Computed values

r²SCAN with HSE06 band edges predicts that a vacant zinc site in monoclinic Cu$_{2}$S$_{3}$SiTeZn (space group Cm, No. 8) (in the growth that favours it most) has a formation energy (E$_{F}$ = E$_{g}$/2) of 0.27 eV.